Calculated properties

With r2SCAN, we obtain for rhombohedral Ge3Ir2Te3 [R-3, rhombohedral] a modulus of elasticity in shear of 70 GPa and a Young's modulus of 172 GPa.
With r2SCAN, we obtain for NaGaSn2 [Pna21] a modulus of elasticity in shear of 28 GPa and a Young's modulus of 69 GPa.
With r2SCAN, we obtain for cubic Sr4La4Al7ReO24 [P-43m, cubic] a modulus of elasticity in shear of 123 GPa and a Young's modulus of 303 GPa.
Calculations on tetragonal LiPt5Cu2Zn2H2 [P4/mmm, tetragonal] with PBEsol yield a modulus of elasticity in shear of 63 GPa and a Young's modulus of 170 GPa.
Calculations on HfBi [P4/nmm] with r²SCAN+D4 yield a modulus of elasticity in shear of 21 GPa and a Young's modulus of 53 GPa.
With r2SCAN, we obtain for monoclinic CuRhSe4 [P2_1/c, monoclinic] a modulus of elasticity in shear of 47 GPa and a Young's modulus of 120 GPa.
Calculations on monoclinic ScZr3N3 [Cm, monoclinic] with PBEsol yield a modulus of elasticity in shear of 124 GPa and a Young's modulus of 308 GPa.
With r2SCAN, we obtain for trigonal CaAl2Si2 [P-3m1, trigonal] a modulus of elasticity in shear of 47 GPa and a Young's modulus of 113 GPa.
With r²SCAN+rVV10, we obtain for orthorhombic ruthenium(III) iodide (RuI3) [Pmmn, orthorhombic] a modulus of elasticity in shear of 8 GPa and a Young's modulus of 20 GPa.
With r²SCAN+rVV10, we obtain for orthorhombic In(TeO3)F [Pnma, orthorhombic] a modulus of elasticity in shear of 23 GPa and a Young's modulus of 58 GPa.
Calculations on orthorhombic Be2PN3 [Cmc2_1, orthorhombic] with r²SCAN+rVV10 yield a modulus of elasticity in shear of 195 GPa and a Young's modulus of 459 GPa.
With r2SCAN, we obtain for tetragonal ReTc2Si [P4/mmm, tetragonal] a modulus of elasticity in shear of 132 GPa and a Young's modulus of 348 GPa.